* Sc<sub>2</sub>Ge<sub>2</sub>O<sub>7</sub> (C2/m, No. 12), at 9 GPa: MACE-MPA-0+D3(BJ) (machine-learned potential) volume 12.0 Å³ per atom
* Al<sub>2</sub>CoPd<sub>6</sub> (Fmmm, No. 69): MACE-MPA-0 (machine-learned potential) (remark: not the ground state) volume 14.6 Å³ per atom